A15 Mo3Pt in Pm-3n, +2% biaxial strain in the (111) plane; PBE; calculated band gap 0.0 eV; vs observed: unstrained Mo3Pt (A15, Pm-3n): band gap 0 eV (a metal, no gap)